DFT results

crystal	case	functional	remark	result
Ni substituting for Ru at the Σ9 (221)[1-10] symmetric tilt grain boundary in CsCl-type RuAl	one solute atom per 0.80 nm²	DFT (r2SCAN)	not checked against measurements	solute segregation energy to the energetically preferred site from a substitutional site in bulk RuAl (negative if bound) 0.01 eV
Si_Ru substitutional defect at the coincidence-site interface of RuAl(110) and TiN(111) with Ti termination of TiN	substituting on the most compressed Ru site, one solute atom per 1.64 nm², matched at 13:21 surface cells, rotated by 11.3°, TiN strained by 1.7% and -1.2%	DFT (r2SCAN)	not checked against measurements; an idealized interface, with no sites tried inside the TiN	segregation energy relative to a substitutional site in bulk RuAl (negative = favorable segregation) 0.13 eV